{"formula": "CsHIF7", "sg": "P-1, No. 2", "xc": "r²SCAN shifted to the HSE06 gap+SOC", "threshold energy for direct absorption of 1 per micrometer [eV]": 6.09, "theoretical optical absorption onset relative to E_g [eV]": 0.01, "threshold energy for direct absorption of 10 per micrometer [eV]": 6.09, "linear absorption coefficient (direct transitions, 589 nm) [per μm]": 0.00, "maximum theoretical PV efficiency for a 0.5-micrometer-thick absorber (direct absorption only) [%]": 0.0}
{"formula": "BaLaScO4", "sg": "I4mm", "xc": "r²SCAN shifted to the HSE06 gap", "threshold energy for direct absorption of 1 per micrometer [eV]": 4.96, "theoretical optical absorption onset relative to E_g [eV]": 0.54, "threshold energy for direct absorption of 10 per micrometer [eV]": 5.85, "linear absorption coefficient (direct transitions, 589 nm) [per μm]": 0.00, "maximum theoretical PV efficiency for a 0.5-micrometer-thick absorber (direct absorption only) [%]": 0.0}
{"formula": "XeNO3F", "sg": "P21/c", "xc": "r²SCAN+rVV10 shifted to the HSE06 gap", "threshold energy for direct absorption of 1 per micrometer [eV]": 4.49, "theoretical optical absorption onset relative to E_g [eV]": 0.06, "threshold energy for direct absorption of 10 per micrometer [eV]": 4.59, "linear absorption coefficient (direct transitions, 589 nm) [per μm]": 0.00, "maximum theoretical PV efficiency for a 0.5-micrometer-thick absorber (direct absorption only) [%]": 0.0}
{"formula": "Ti2CaO5", "sg": "Pmmn, No. 59", "xc": "r²SCAN shifted to the HSE06 gap", "threshold energy for direct absorption of 1 per micrometer [eV]": 4.86, "theoretical optical absorption onset relative to E_g [eV]": 0.03, "threshold energy for direct absorption of 10 per micrometer [eV]": 5.63, "linear absorption coefficient (direct transitions, 589 nm) [per μm]": 0.00, "maximum theoretical PV efficiency for a 0.5-micrometer-thick absorber (direct absorption only) [%]": 0.0}
{"formula": "MnIF", "sg": "P21/c, No. 14", "xc": "r²SCAN+U+rVV10 shifted to the HSE06 gap", "threshold energy for direct absorption of 1 per micrometer [eV]": 4.44, "theoretical optical absorption onset relative to E_g [eV]": 0.09, "threshold energy for direct absorption of 10 per micrometer [eV]": 5.08, "linear absorption coefficient (direct transitions, 589 nm) [per μm]": 0.00, "maximum theoretical PV efficiency for a 0.5-micrometer-thick absorber (direct absorption only) [%]": 0.0}
{"formula": "ErK3Cl6", "sg": "P21/c, No. 14", "xc": "r²SCAN+rVV10 shifted to the HSE06 gap", "remark": "4f levels left out", "threshold energy for direct absorption of 1 per micrometer [eV]": 6.85, "theoretical optical absorption onset relative to E_g [eV]": 0.14, "threshold energy for direct absorption of 10 per micrometer [eV]": 6.99, "linear absorption coefficient (direct transitions, 589 nm) [per μm]": 0.00, "maximum theoretical PV efficiency for a 0.5-micrometer-thick absorber (direct absorption only) [%]": 0.0}
{"formula": "C6H6N2O4", "sg": "Pc, No. 7", "xc": "r²SCAN+rVV10 shifted to the HSE06 gap", "threshold energy for direct absorption of 1 per micrometer [eV]": 4.82, "theoretical optical absorption onset relative to E_g [eV]": 0.08, "threshold energy for direct absorption of 10 per micrometer [eV]": 4.82, "linear absorption coefficient (direct transitions, 589 nm) [per μm]": 0.00, "maximum theoretical PV efficiency for a 0.5-micrometer-thick absorber (direct absorption only) [%]": 0.0}
{"formula": "Cr2O5", "sg": "Pmmn", "xc": "r²SCAN+U+rVV10 shifted to the HSE06 gap", "threshold energy for direct absorption of 1 per micrometer [eV]": 3.13, "theoretical optical absorption onset relative to E_g [eV]": 0.14, "threshold energy for direct absorption of 10 per micrometer [eV]": 3.21, "linear absorption coefficient (direct transitions, 589 nm) [per μm]": 0.00, "maximum theoretical PV efficiency for a 0.5-micrometer-thick absorber (direct absorption only) [%]": 3.1}
{"formula": "C6H9ClN2", "sg": "P-1", "xc": "r²SCAN+rVV10 shifted to the HSE06 gap", "threshold energy for direct absorption of 1 per micrometer [eV]": 5.05, "theoretical optical absorption onset relative to E_g [eV]": 0.20, "threshold energy for direct absorption of 10 per micrometer [eV]": 5.15, "linear absorption coefficient (direct transitions, 589 nm) [per μm]": 0.00, "maximum theoretical PV efficiency for a 0.5-micrometer-thick absorber (direct absorption only) [%]": 0.0}
{"formula": "C8H8ClN3O5Ru", "sg": "P-1, No. 2", "xc": "r²SCAN+rVV10 shifted to the HSE06 gap", "threshold energy for direct absorption of 1 per micrometer [eV]": 3.66, "theoretical optical absorption onset relative to E_g [eV]": 0.30, "threshold energy for direct absorption of 10 per micrometer [eV]": 3.70, "linear absorption coefficient (direct transitions, 589 nm) [per μm]": 0.00, "maximum theoretical PV efficiency for a 0.5-micrometer-thick absorber (direct absorption only) [%]": 0.8}
{"formula": "CsMgPdF5", "sg": "Imma", "xc": "r²SCAN shifted to the HSE06 gap", "threshold energy for direct absorption of 1 per micrometer [eV]": 4.42, "theoretical optical absorption onset relative to E_g [eV]": 1.30, "threshold energy for direct absorption of 10 per micrometer [eV]": 7.11, "linear absorption coefficient (direct transitions, 589 nm) [per μm]": 0.00, "maximum theoretical PV efficiency for a 0.5-micrometer-thick absorber (direct absorption only) [%]": 0.8}
{"formula": "Na2SiN2", "sg": "Pbcn, No. 60", "xc": "r²SCAN shifted to the HSE06 gap", "threshold energy for direct absorption of 1 per micrometer [eV]": 4.62, "theoretical optical absorption onset relative to E_g [eV]": 1.07, "threshold energy for direct absorption of 10 per micrometer [eV]": 5.50, "linear absorption coefficient (direct transitions, 589 nm) [per μm]": 0.00, "maximum theoretical PV efficiency for a 0.5-micrometer-thick absorber (direct absorption only) [%]": 0.0}